First-principles data

r2SCAN on HSE06 geometries predicts that Al on Hf's site next to Sc on Hf's site in monoclinic HfO2 [P21/c] (charge -1, spin 1/2, about C1 symmetry, nucleus: Sc with 7 O at 2.04 to 2.76 Å, part of the defect, 2.76 Å from the atom with the most spin) (remark: not checked against measurements; this charge is never the stable one) has a nuclear quadrupole coupling constant of ⁴⁵Sc of -33.3 MHz.